Calculated properties

MoWS₂Se₂ (space group P2/m, no. 10) was studied in TASK, where its directionally averaged hole effective mass (harmonic mean) equals 0.819 m_0 and its median optical excitation energy equals 4.611 eV.
AlIn3O6 (space group Imm2) was studied in HSEsol (remark: doubtful), where its directionally averaged hole effective mass (harmonic mean) equals 2.794 m_0.
Within N12-SX, K₄TlInCl₆ (space group C2/m, no. 12) (remark: doubtful) is found to have a directionally averaged hole effective mass (harmonic mean) of 1.173 m_0.
Cs3RbGd4Se8 (space group R-3m) was studied in DFT (PBEsol), where its directionally averaged hole effective mass (harmonic mean) equals 0.388 m_0, its arithmetic mean of the Voigt and Reuss shear moduli equals 21.87 GPa, its E_Hill equals 54.89 GPa, its elastic stiffness constant C11 equals 66.95 GPa, its elastic stiffness constant C12 equals 18.96 GPa and its elastic stiffness constant C13 equals 23.31 GPa.
Within r2SCAN meta-GGA, LaTaN₂O (space group Fmmm, no. 69) (remark: doubtful) is found to have a directionally averaged hole effective mass (harmonic mean) of 0.318 m_0.
Within r2SCAN+D3(BJ), Al3GaTeSe3 (space group Cm) is found to have a directionally averaged hole effective mass (harmonic mean) of 0.368 m_0.
Within r2SCAN meta-GGA, KInO₂ (space group P6₃/mmc, no. 194) (remark: doubtful) is found to have a directionally averaged hole effective mass (harmonic mean) of 1.750 m_0.
Within r2SCAN+rVV10, TlHCl2 (space group P21/m) is found to have a directionally averaged hole effective mass (harmonic mean) of 0.938 m_0.
AlGeO3 (space group P-31m) was studied in DFT (PBEsol), where its directionally averaged hole effective mass (harmonic mean) equals 0.644 m_0, its arithmetic mean of the Voigt and Reuss shear moduli equals 70.95 GPa, its E_Hill equals 181.3 GPa, its elastic stiffness constant C11 equals 310.3 GPa and its elastic stiffness constant C12 equals 86.83 GPa.
Within DFT (PBEsol), CaIn₂PbBr₆ (space group R3, no. 146) is found to have a directionally averaged hole effective mass (harmonic mean) of 2.642 m_0, an arithmetic mean of the Voigt and Reuss shear moduli of 4.84 GPa, an E_Hill of 13.46 GPa, an elastic stiffness constant C11 of 30.90 GPa, an elastic stiffness constant C12 of 22.88 GPa and an elastic stiffness constant C13 of 17.41 GPa.
A two-dimensional structure of Ca₂HgI₄ (space group R3̄m, no. 166) (2-layer) was studied in r2SCAN+rVV10, where its directionally averaged hole effective mass (harmonic mean) equals 3.337 m_0.
Within DFT (PBEsol), Rb₂PBr₅ (space group I4mm, no. 107) (remark: doubtful) is found to have a directionally averaged hole effective mass (harmonic mean) of 1.670 m_0.
Within r2SCAN meta-GGA, SrMgZn2F8 (space group Cmmm) (remark: doubtful) is found to have a directionally averaged hole effective mass (harmonic mean) of 4.815 m_0.
Within HSE06 hybrid DFT, Na₂InRhSe₄ (space group P2/m, no. 10) (remark: doubtful) is found to have a directionally averaged hole effective mass (harmonic mean) of 0.662 m_0.
BiSF (space group Pnma, no. 62) was studied in r2SCAN+D3(BJ) (remark: doubtful), where its directionally averaged hole effective mass (harmonic mean) equals 0.626 m_0.
Within LDA (VWN), a two-dimensional structure of Ga₂TeS (space group C2/m, no. 12) (layer number N = 1) (remark: doubtful) is found to have a directionally averaged hole effective mass (harmonic mean) of 0.200 m_0.
Within GLLB-SC, MgGa₂S₂Te₂ (space group P1, no. 1) is found to have a directionally averaged hole effective mass (harmonic mean) of 1.000 m_0.
Within DFT-LDA, Li₂ReBr₆ (space group P3̄1m, no. 162) (remark: not the ground state; doubtful) is found to have a directionally averaged hole effective mass (harmonic mean) of 1.513 m_0.
Within DFT (PBEsol), MgMoO4 (space group P4/nbm) is found to have a directionally averaged hole effective mass (harmonic mean) of 2.632 m_0.
YSc₃Al₂N₆ (space group Pm, no. 6) was studied in DFT (PBEsol), where its directionally averaged hole effective mass (harmonic mean) equals 0.458 m_0 and its mixing enthalpy with respect to P2/m YSc₅N₆ and P2/m YAl₅N₆ equals 90.33 meV atom⁻¹.
Within r2SCAN meta-GGA, PbF3 (space group I4/mmm) (remark: doubtful) is found to have a directionally averaged hole effective mass (harmonic mean) of 0.890 m_0.
Within r2SCAN meta-GGA, Al2In4N5As (space group Cm) (remark: doubtful) is found to have a directionally averaged hole effective mass (harmonic mean) of 0.605 m_0.
MgZn₃SeTe₃ (space group Cm, no. 8) was studied in DFT-LDA, where its directionally averaged hole effective mass (harmonic mean) equals 0.224 m_0.
Within rev-vdW-DF2, InAlO₃ (space group Cmc2₁, no. 36) is found to have a directionally averaged hole effective mass (harmonic mean) of 1.794 m_0 and a median optical excitation energy of 8.880 eV.